DFT results

Crystal & Symmetry & System & Functional & Remark & Result \\
\hline
TiO$_{2}$-II & No. 60 & -1.5% biaxial strain in the (001) plane, other dimensions held & PET-OMAD-S (machine-learned potential) & - & energy relative to the unstrained structure 7.148 meV/atom; mean in-plane stress (negative in compression) -7.810 GPa \\
GaBP$_{2}$ & No. 160 & +2% biaxial strain in the (0001) plane & PET-OMAD-S (machine-learned potential) & - & energy relative to the unstrained structure 8.718 meV/atom; mean in-plane stress (negative in compression) 4.274 GPa \\
beta-P$_{4}$S$_{5}$ & - & +1.5% uniaxial strain along [001], other dimensions held & r²SCAN+D3(BJ) & - & energy relative to the unstrained structure 0.280 meV/atom; uniaxial normal stress (compression negative) 0.360 GPa \\
GeSn$_{2}$N$_{4}$ & No. 11 & +3% uniaxial strain along [001], other dimensions held & PBEsol & - & energy relative to the unstrained structure 7.891 meV/atom; uniaxial normal stress (compression negative) 5.762 GPa \\
Na$_{2}$TaNbO$_{6}$ & No. 38 & +2.4% uniaxial strain along [010], other dimensions held & MACE-MPA-0 (machine-learned potential) & - & energy relative to the unstrained structure 4.913 meV/atom; uniaxial normal stress (compression negative) 4.870 GPa \\
Ti$_{3}$C$_{2}$Ge MAX phase & - & -1.6% biaxial strain in the (0001) plane & PET-OMAD-S (machine-learned potential) & - & energy relative to the unstrained structure 7.331 meV/atom; mean in-plane stress (negative in compression) -6.274 GPa \\
cassiterite (SnO$_{2}$) & - & +1.5% uniaxial strain along [100], other dimensions held & rigid-ion Morse (force field) & - & energy relative to the unstrained structure 2.525 meV/atom; uniaxial normal stress (compression negative) 4.431 GPa \\
MgZnO2 & P3m1 & +0.5% biaxial strain in the (0001) plane & LDA & - & energy relative to the unstrained structure 0.311 meV/atom; mean in-plane stress (negative in compression) 1.012 GPa \\
Mo$_{4}$S$_{7}$Se & No. 8 & +0.5% uniaxial strain along [010] & r²SCAN+D3(BJ) & - & energy relative to the unstrained structure 0.258 meV/atom; uniaxial normal stress (compression negative) 1.037 GPa \\
Nb$_{2}$CAs MAX phase & No. 194 & -0.75% biaxial strain in the (0001) plane & MACE-MPA-0 (machine-learned potential) & - & energy relative to the unstrained structure 1.350 meV/atom; mean in-plane stress (negative in compression) -1.970 GPa \\
NbSe2 & - & sheet, +0.5% biaxial strain in its plane & PET-OMat-S (machine-learned potential) & - & energy relative to the unstrained structure 0.536 meV/atom; mean normal membrane stress (tension positive) 0.477 N/m \\
SiO$_{2}$ & No. 180 & -1.5% biaxial strain in the (10-10) plane & BKS (force field) & - & energy relative to the unstrained structure 4.507 meV/atom; mean in-plane stress (negative in compression) -3.484 GPa \\
AlBN$_{2}$ & No. 115 & -2% biaxial strain in the (100) plane & PET-OMAD-S+D3(BJ) (machine-learned potential) & - & energy relative to the unstrained structure 13.23 meV/atom; mean in-plane stress (negative in compression) -13.75 GPa \\
Mg$_{2}$SnSiN$_{4}$ & No. 82 & +1.5% biaxial strain in the (001) plane & PET-OMat-S+D3(BJ) (machine-learned potential) & - & energy relative to the unstrained structure 1.910 meV/atom; mean in-plane stress (negative in compression) 1.750 GPa \\
HfTiO4 & I-4m2 & +2.4% biaxial strain in the (001) plane, other dimensions held & LDA & - & energy relative to the unstrained structure 20.55 meV/atom; mean in-plane stress (negative in compression) 10.94 GPa \\
Ga$_{3}$PAsSb & No. 44 & +1% biaxial strain in the (001) plane, other dimensions held & PBEsol & - & energy relative to the unstrained structure 1.949 meV/atom; mean in-plane stress (negative in compression) 1.452 GPa \\
WMoS4 & P-6m2 & +1.5% biaxial strain in the (0001) plane & PET-OMAD-S+D3(BJ) (machine-learned potential) & - & energy relative to the unstrained structure 7.071 meV/atom; mean in-plane stress (negative in compression) 4.456 GPa \\
Mn$_{4}$InAlB$_{4}$ & No. 65 & +1.5% shear strain between [001] and [100] & PET-OMat-S (machine-learned potential) & - & energy relative to the unstrained structure 0.922 meV/atom; shearing stress 2.023 GPa \\
IrPt$_{2}$NiSi$_{4}$ & No. 6 & -4.5% biaxial strain in the (001) plane, other dimensions held & PET-OMat-S (machine-learned potential) & - & energy relative to the unstrained structure 89.74 meV/atom; mean in-plane stress (negative in compression) -24.85 GPa \\
rock-salt CaS & No. 225 & +1% uniaxial strain along [001] & PBEsol & doubtful: it includes the strain energy of another functional's geometry & energy relative to the unstrained structure 3.190 meV/atom \\
PtNiCu$_{6}$ & No. 123 & +3% biaxial strain in the (001) plane & PET-OMat-S (machine-learned potential) & - & energy relative to the unstrained structure 6.696 meV/atom; mean in-plane stress (negative in compression) 2.617 GPa \\
PbSn$_{4}$S$_{5}$ & No. 139 & +0.75% biaxial strain in the (001) plane & PET-OMAD-S (machine-learned potential) & - & energy relative to the unstrained structure 1.313 meV/atom; mean in-plane stress (negative in compression) 1.136 GPa \\
PdPtSi$_{2}$ & No. 31 & +2% biaxial strain in the (001) plane & PET-OMAD-S (machine-learned potential) & - & energy relative to the unstrained structure 8.037 meV/atom; mean in-plane stress (negative in compression) 4.422 GPa \\
HfZrNi$_{2}$Si$_{4}$ & No. 6 & -3% biaxial strain in the (001) plane & LDA & doubtful & energy relative to the unstrained structure 22.19 meV/atom \\
BaSrTi2O6 & P4/mmm & -2.4% uniaxial strain along [110], other dimensions held & rigid-ion Morse (force field) & - & energy relative to the unstrained structure 7.417 meV/atom; uniaxial normal stress (compression negative) -8.191 GPa \\
Ge$_{2}$Sb$_{2}$Se$_{5}$ & No. 8 & +1.6% biaxial strain in the (010) plane, other dimensions held & optB88-vdW & - & energy relative to the unstrained structure 3.059 meV/atom; mean in-plane stress (negative in compression) 1.013 GPa \\
wurtzite InAs & No. 186 & -3% biaxial strain in the (0001) plane & r2SCAN & - & energy relative to the unstrained structure 21.42 meV/atom; mean in-plane stress (negative in compression) -4.159 GPa \\
Hf$_{3}$Ti$_{3}$N$_{4}$O$_{6}$ & No. 8 & +2.4% biaxial strain in the (001) plane & SevenNet-l3i5+D3(BJ) (machine-learned potential) & - & energy relative to the unstrained structure 16.00 meV/atom; mean in-plane stress (negative in compression) 8.159 GPa \\
MnNi & No. 38 & +2% uniaxial strain along [010] & PET-OMat-S (machine-learned potential) & - & energy relative to the unstrained structure 1.939 meV/atom; uniaxial normal stress (compression negative) 2.562 GPa \\
SnGe & No. 186 & +2.4% uniaxial strain along [0001], other dimensions held & GFN1-xTB (tight binding) & - & energy relative to the unstrained structure 5.818 meV/atom; uniaxial normal stress (compression negative) 2.588 GPa \\
pyrochlore Y$_{2}$Hf$_{2}$O$_{7}$ & - & +2% uniaxial strain along [001] & PBE & - & energy relative to the unstrained structure 4.134 meV/atom; uniaxial normal stress (compression negative) 5.171 GPa \\
Sn$_{2}$Si$_{3}$Ge$_{5}$ & No. 119 & +3% biaxial strain in the (100) plane, other dimensions held & PBEsol & - & energy relative to the unstrained structure 19.53 meV/atom; mean in-plane stress (negative in compression) 4.085 GPa \\